First-principles data

crystal & space group & case & functional & Fe magnetic moment at the saddle point [μ_B] & saddle-point relaxation volume [Å³] & nearest iron-titanium distance at the transition state [angstrom] & nearest iron-nitrogen distance at the transition state [angstrom] \\
\hline
Ti$_{2}$N (titanium nitride) & P4$_{2}$/mnm & Fe hopping between interstitial positions & DFT-r2SCAN & 0.86 & 9.9 & 2.07 & 2.18 \\